Simulation summary

| Formula | Space group | Theory | Result |
|---|---|---|---|
| Sc2RhSn6 | Cmmm | r2SCAN | mean Bader charge (Sc) 1.44 e; mean Bader charge (Rh) -0.95 e; mean Bader charge (Sn) -0.32 e |
| Sc4Ir2Au | R-3m | r2SCAN | mean Bader charge (Sc) 1.57 e; mean Bader charge (Ir) -2.42 e; mean Bader charge (Au) -1.45 e |
| Sr2Ag2Ge | C2/m | r2SCAN | mean Bader charge (Sr) 1.37 e; mean Bader charge (Ag) -0.85 e; mean Bader charge (Ge) -1.05 e |
| orthorhombic BeO₄Rb₂Si | Fddd, No. 70 | r2SCAN | mean Bader charge (Rb) 0.88 e; mean Bader charge (Be) 1.75 e; mean Bader charge (Si) 3.28 e; mean Bader charge (O) -1.70 e |
| orthorhombic ordered In₀.₅Ga₀.₅Sn₂ | Immm, No. 71 | r2SCAN | mean Bader charge (In) 0.22 e; mean Bader charge (Ga) 0.06 e; mean Bader charge (Sn) -0.07 e |
| HfZr5N4 | C2/m | r2SCAN | mean Bader charge (Hf) 2.11 e; mean Bader charge (Zr) 1.17 e; mean Bader charge (N) -1.98 e |
| monoclinic lithium manganese chromium oxide (Li₂Mn₃CrO₈) | C2/m, No. 12 | r2SCAN+U | mean Bader charge (Li) 0.90 e; mean Bader charge (Mn) 1.94 e; mean Bader charge (Cr) 1.85 e; mean Bader charge (O) -1.18 e |
| tetragonal Sr-Ca-Rh-In compound SrCa₂RhIn | P4/mmm, No. 123 | r2SCAN | mean Bader charge (Sr) 1.05 e; mean Bader charge (Ca) 1.16 e; mean Bader charge (Rh) -2.13 e; mean Bader charge (In) -0.98 e |
| orthorhombic Zr-Rh-Cu compound Zr₆Rh₅Cu | Immm, No. 71 | r2SCAN | mean Bader charge (Zr) 1.54 e; mean Bader charge (Rh) -1.66 e; mean Bader charge (Cu) -0.94 e |
| tetragonal palladium bismuth telluride (Pd₅BiTe) | P4/mmm, No. 123 | r2SCAN | mean Bader charge (Pd) -0.18 e; mean Bader charge (Bi) 0.58 e; mean Bader charge (Te) 0.30 e |
| triclinic PbC₁₂N₄H₁₀Br₂ | P-1, No. 2 | r2SCAN+rVV10 | mean Bader charge (Pb) 1.23 e; mean Bader charge (C) 0.28 e; mean Bader charge (N) -1.07 e; mean Bader charge (H) 0.09 e; mean Bader charge (Br) -0.64 e |
| rhombohedral sodium silver manganese chloride (NaAgMn₂Cl₆) | R3, No. 146 | r2SCAN+U | mean Bader charge (Na) 0.88 e; mean Bader charge (Ag) 0.63 e; mean Bader charge (Mn) 1.47 e; mean Bader charge (Cl) -0.74 e |
| rhombohedral Ca-Pd-Au compound Ca₃Pd₂Au₇ | R-3m, No. 166 | r2SCAN | mean Bader charge (Ca) 1.45 e; mean Bader charge (Pd) -0.27 e; mean Bader charge (Au) -0.55 e |
| trigonal actinium cobalt iridium oxide (AcCoIrO₆) | P312, No. 149 | r2SCAN+U | mean Bader charge (Co) 1.55 e; mean Bader charge (Ac) 2.42 e; mean Bader charge (Ir) 2.25 e; mean Bader charge (O) -1.04 e |
| Ti2Ni5Rh | Pbam | r2SCAN | mean Bader charge (Ti) 1.48 e; mean Bader charge (Ni) -0.42 e; mean Bader charge (Rh) -0.84 e |
| monoclinic FeNaNdO₆W | P2₁, No. 4 | r2SCAN+U | mean Bader charge (Na) 0.89 e; mean Bader charge (Nd) 2.23 e; mean Bader charge (Fe) 1.51 e; mean Bader charge (W) 3.15 e; mean Bader charge (O) -1.30 e |